amorphous Si40O40N18C10H14 cell representing SiOCN with 11 at.% H, one H2O molecule by transition-state theory on r2SCAN+rVV10 (remark: not checked against measurements; the glass is a bond-switching model; may hold only below about 10^1 Pa; for the intact gas, which may also react with the glass; uncertain by an order of magnitude or more; a real film may be far more permeable; in some cells the top is approximate, as no saddle converged) => log10 P (P in mol m⁻¹ s⁻¹ Pa⁻¹, dilute gas, 25 °C, median of 5 cells) -16.8
hafnium silicate in No. 141, Si-site Y (Y_Si) by hybrid DFT (HSE06) (remark: this charge state isn't settled) => Y–O nearest-neighbour bond length for charge 0 2.02 Å, Δr(Y) from the lattice site, q = 0 0.55 Å, Y–O nearest-neighbour bond length for charge -1 1.99 Å, Δr(Y) from the lattice site, q = -1 0.01 Å
dissociative ionization of gaseous F3NO into NF3 + O⁺ + 2 e⁻ by electron impact by ωB97M-V//ωB97X-D3(BJ) (remark: not checked against measurements; unsure, as CCSD(T) disagrees) => 0 K thermochemical threshold energy 16.68 eV
gaseous AlF2Cl by PBE0-D3(BJ) => permanent electric dipole moment 0.51 D, ε_HOMO -9.99 eV, calculated HOMO/LUMO gap, ΔEH-L 8.38 eV, ZPE correction to the electronic energy 17.7 kJ mol⁻¹, standard molar entropy at 298 K 299 J/(mol K), harmonic ν̃ of the most intense IR band 829 cm^-1
a-In–Ga–Zn–O with cation ratio In:Ga:Zn = 1:1:4, Zn atom (bonded to 5 O at 2.03 to 2.31 Å), sample 1, generated by quenching, no defect introduced by HSE06 on r2SCAN geometries (remark: such values missed their lab check; a learned potential made the glass) => ⁶⁷Zn quadrupole coupling constant (C_Q) 27.3 MHz
IrH + Cl⁺ dissociation channel of isolated IrHCl⁺ by ωB97M-V//ωB97X-D3(BJ) (remark: not checked against measurements) => ΔE_diss(0 K) 7.33 eV
chlorinated monoclinic HfO2(-111), with 2.3 terminal Cl and 6.9 bridging Cl per nm², one impact of a neutral 25 eV Ar atom, incident along the normal, aimed at a point 0.1 Å from the highest Hf atom, on a line that passes 0.10 Å from Hf at the top and 1.27 Å from O 1.5 Å below the top, slab at 0 K, depths below the host's highest atom, negative above it by r2SCAN molecular dynamics (remark: one trajectory, not a mean) => kinetic energy of the substrate at t = 138.4 fs 6.46 eV, kinetic energy of the substrate at t = 222.4 fs 5.64 eV
interfacial Si in the Cu(111)/Ti-TiN(111) coincidence interface (Ti-terminated TiN), on the most loosely packed Cu site, 0.66 nm²/solute, 4:3 matched surface cells, rotated 30°, TiN strained by -2.4%/-2.4% by DFT (r2SCAN) (remark: not checked against measurements; an idealized interface, with no sites tried inside the TiN) => dopant or impurity segregation energy, bulk Cu substitutional site as zero (negative if trapped) -0.35 eV
wurtzite gallium nitride, N vacancy (V_N), lowest formation energy configuration for each q by DFT (r2SCAN) (remark: not checked against measurements) => lowest principal value of the force dipole tensor at defect charge q = +1, Fermi level at the top of the valence band (positive when it dilates the crystal) -2.5 eV, P2 (principal elastic dipole components ordered P1 ≤ P2 ≤ P3, positive = expansive), q = +1, EF = E_VBM -0.2 eV, P1 in the +1 charge state for EF = Ev (elastic dipole principal values ordered P1 ≥ P2 ≥ P3, positive for dilatation of the crystal) -0.2 eV
bare TiN(100), ordered monolayer of the thiol C8H18S (R-SH → RS* + ½ H2, R = octyl), 4.48 molecules per nm², 2 per cell by r2SCAN+rVV10 on rev-vdW-DF2 geometries (remark: not checked against measurements) => average reaction energy per adsorbate (uncoated surface and gas as reference, negative = favourable) -1.94 eV, WF of the uncoated surface 2.78 eV
silicon in No. 227, Si primary knock-on atom (PKA), T = 0 K, 144 atoms, CN = 4 (Si), initial velocity along [-0.33 -0.95 -1], 49° off the PKA→bonded neighbor vector, impact parameter b = 0.9 Å to Si 3.7 Å ahead by r2SCAN molecular dynamics => peak kinetic energy of any non-PKA atom (6.91 eV recoil) 2.2 eV, peak kinetic energy of any non-PKA atom (8.29 eV recoil) 2.4 eV, peak kinetic energy of any non-PKA atom (9.95 eV recoil) 3.3 eV, peak kinetic energy of any non-PKA atom (10.9 eV recoil) 4.3 eV, peak kinetic energy of any non-PKA atom (11.9 eV recoil) 1.0 eV
B-substituted SiGe (F-43m, 0.926% B occupancy on the Ge site, 2.2×10²⁰ cm⁻³), ordered alloy phase, periodic dopants in the neutral charge state, undoped r2SCAN lattice vectors, spin-orbit effects omitted by DFT (r2SCAN) (remark: the same calculation in HSE06 missed its lab check) => calculated band gap change of the undoped host at the same hole concentration in a jellium background 0.005 eV, hole optical effective mass (undoped host, same hole concentration, jellium background) 0.288 mₑ, bare plasma energy of the undoped host with the same number of holes in jellium 1.02 eV
gas-phase dissociative ionization e⁻ + RhCp(N2) → Rh(N2) + Cp⁺ + 2 e⁻ by PBE0-D3(BJ)//ωB97X-D3(BJ) (remark: not checked against measurements; a ground state's spin is unsure) => 0 K thermochemical threshold energy 11.36 eV
the aqueous oxidation of the Ge-Ge bond of GeF3-GeH3 (a cluster model of germanium) by H2O2, 3 further explicit waters, etchant at 1 mol/L, multistep oxidation by LC-ωPBE-D3(BJ)/SMD//B3LYP-D4 (remark: this method missed its lab check; B3LYP-D4 and ωB97M-V disagree, so the saddle may be misplaced; ωB97M-V's barriers for Ge and SiGe are far above those from measured etch rates) => Gibbs energy of activation at 25 °C taken as the largest increase from the reactants or any preceding minimum 120.6 kJ mol⁻¹, log10 of the Eyring rate constant per bond (s⁻¹) at 25 °C and 1 M etchant -8.3
amorphous Si3N4 surface with 4.3 NH2 nm⁻² and 4.3 NH nm⁻², dichlorobis(cyclopentadienyl)hafnium adsorbed on a full inhibitor layer of acetic acid (bound by AcOH + NH2* → C2H3O2* + NH3; 4.3 per nm²), 1.16 nm² periodic slab model by r2SCAN+rVV10 (remark: not checked against measurements; one patch of a glass that a learned potential made; the slab has a lower form) => E_ads of the molecule (negative = bound) -0.92 eV
gas-phase dissociation InMe(OSiH3) → In(OSiH3) + CH3 by r2SCAN-D4//ωB97X-D3(BJ) (remark: not checked against measurements) => bond cleavage energy at 0 K 0.53 eV
amorphous In-Ga-Zn oxide (In:Ga:Zn = 2:1:2), O atom (bonded to 2 In, 1 Ga and 1 Zn; 3.17 Å from the defect) at interstitial H (charge -1; as H on metal; nearest metals Zn at 1.6 Å, Zn at 1.7 Å, Ga at 2.8 Å, Zn at 3.3 Å and Ga at 3.3 Å) by LAK on r2SCAN geometries (remark: such values missed their lab check; a learned potential made the glass; usually not the lowest form at this charge) => NQCC C_Q for ¹⁷O -1.76 MHz
hydrogenated amorphous silicon carbide (SiC:H) with 42% H (modelled as Si40C44H60), reaction Si-C + NH3 → Si-NH2 + H-C of one molecule with one Si-C bond, at one 1.91 Å bond picked for a low transition state and for a low product, with the attacked Si bonded to 1 H and 3 C, and the leaving C to 1 H and 3 Si at angles of 101°, 103° and 131° to the bond by r2SCAN+rVV10 (remark: barely checked against measurements; the glass is a bond-switching model; probably about 0.2 eV too low, to judge by coupled cluster on molecules) => saddle-point energy (isolated molecule + pristine glass taken as zero) 0.99 eV, activation energy relative to the molecule's lowest-energy state next to the bond 0.97 eV
H added to a threefold-coordinated Si atom (bonded to three C) near the 4H-SiC(1-100)–SiO2 interface, distance 0.4 Å from interface 2 into 4H-SiC by DFT (r2SCAN) (remark: one site in one model; a lower structure may be missing; the defect moves or rebonds away from this site; the same calculation in HSE06 missed its lab check) => binding energy of H relative to a free H atom (positive if bound), charge state +1 before and after binding 1.74 eV
amorphous InGaZnO4 of low density (4.75 g/cm³), In atom (bonded to 5 O; 3.05 Å from the defect) at an O vacancy holding one H (charge -1; as H on metal; the missing O was bonded to 2 In, 1 Ga and 1 Zn; nearest metals Zn at 2.1 Å, Ga at 2.2 Å, In at 2.6 Å, Ga at 3.2 Å and In at 3.2 Å) by HSE06 on r2SCAN geometries (remark: such values missed their lab check, which had only other elements; a learned potential made the glass; it may ionize in a larger cell; metals trap two of the electrons, and in HSE06 such forms are almost never as stable as charge +1; includes a lasting rearrangement of the glass) => ¹¹⁵In quadrupolar coupling constant C_Q -125 MHz
W(110) with a terrace F coverage of 0.9 nm⁻², etch step *WF2 + *F → WF3(g) (the W is an adatom, and takes F from the terrace), in-plane supercell area: 1.13 nm2 by RPBE//r2SCAN+rVV10 (remark: not checked against measurements) => ΔEr for forming the adsorbed products, before they desorb -0.14 eV
methylated amorphous SiO2 (a model of SiOCH), with 2.8 Si-CH3 and 1.4 OH per nm², reaction OH* + ethanedithiol → C2H5S2* + H2O (ethanedithiol = 1,2-ethanedithiol), 1.45 nm² cell by r2SCAN+rVV10 (remark: one patch of a glass that a learned potential made; the slab may have a lower form) => length of the Si-S bond created by the reaction, measured in the product 2.10 Å
reaction AlH(Cp)* → AlH* + (Cp)* on Al-terminated γ-TiAl(110) by rev-vdW-DF2 (remark: this method puts whole depositions too far uphill) => reaction energy with each species adsorbed separately 0.25 eV
monoclinic zirconia in No. 14, Zr-site Al (Al_Zr), net charge -1 e by hybrid DFT (HSE06) => interatomic distance r(Al–O) to the 4th closest O atom 2.05 Å, k_stretch(Al–O) for the 4th nearest O -1.1 eV/Å², interatomic distance r(Al–O) to the 5th closest O atom 2.06 Å, k_stretch(Al–O) for the 5th nearest O -1.7 eV/Å², interatomic distance r(Al–O) to the 6th closest O atom 2.13 Å, k_stretch(Al–O) for the 6th nearest O -3.0 eV/Å²
Pb2ZrTiO6 in R3m, Mo on Ti's site by hybrid DFT (HSE06) => Mo–O nearest-neighbour bond length for charge -1 2.08 Å, Δr(Mo) from the lattice site, q = -1 0.13 Å, Mo–O nearest-neighbour bond length for charge -2 2.06 Å, Δr(Mo) from the lattice site, q = -2 0.12 Å
dissociation of adsorbed AlH2Cl into AlH2* and Cl* on Al-terminated Al3Ta(110) by rev-vdW-DF2 (remark: this method puts whole depositions too far uphill) => reaction energy with each species adsorbed separately 0.54 eV
gas-phase reaction Si(CH3)3(OCH(CH2N(CH3)2)(CH3)) → Si(CH3)3(OC(CH2)(CH3)) + HN(CH3)2 by r2SCAN-D4//PBE0-D3(BJ) (remark: not checked against measurements) => molar enthalpy of reaction at 298 K 56.6 kJ mol⁻¹
reaction CFCl2Br(g) + e⁻ → CFClBr⁺(g) + Cl(g) + 2e⁻ by ωB97M-V//ωB97X-D3(BJ) => 0 K thermochemical threshold energy 11.24 eV
gaseous Pt(CO)3(PH3), name: tricarbonyl(phosphine)platinum by ωB97X-D3(BJ) => Pt–C distance (center to ligand) 1.962 Å, r(Pt-P) 2.336 Å, smallest angle between two Pt–C bonds at the same Pt atom 112 deg, largest angle subtended at Pt by two C atoms 113 deg, angle C-Pt-P 106 deg
surface-bound CH2CCH2 on silicon-terminated NiSi2(111) by optB88-vdW//rev-vdW-DF2 (remark: the same calculation in rev-vdW-DF2 missed its lab check on binding energies) => harmonic Gibbs free energy of adsorption at 10 Pa and 200 °C -0.58 eV, harmonic Gibbs free energy of adsorption at 10 Pa and 300 °C -0.30 eV, harmonic Gibbs free energy of adsorption at 10 Pa and 400 °C -0.02 eV
CH adsorbed on Si/Ti-terminated Ti5Si3(0001), periodic surface cell of 1.44 square nanometres by rev-vdW-DF2 (remark: not checked against measurements; the surface itself rearranges) => E_f per adsorbate at 9.0 nm⁻² (average, referenced to CH4(g) and H2(g)) 1.14 eV
ethylenediamine-assisted hydrolysis of the Si–O bond in Si(OH)F2-OSiH3 (SiO2 cluster model) in aqueous solution, plus 3 explicit H2O, etchant conc. 1 M, proceeding associatively by LC-ωPBE-D3(BJ)/SMD//B3LYP-D4 (remark: this method missed its lab check) => free energy of the pre-reaction complex with respect to the isolated reactants at 25 °C -20.0 kJ mol⁻¹, free energy of TS1 (Si–O formation with H transfer) relative to the isolated reactants at 25 °C 9.4 kJ mol⁻¹, Gibbs free energy change for forming the intermediate adduct from the separated reactants at 25 °C -14.7 kJ mol⁻¹, ΔG_TS2 relative to the free reactants (Si-O breaking, T = 25 °C) 12.0 kJ mol⁻¹, relative free energy of the product complex (PC) at 25 °C, with the sum of the isolated reactants set to zero -24.0 kJ mol⁻¹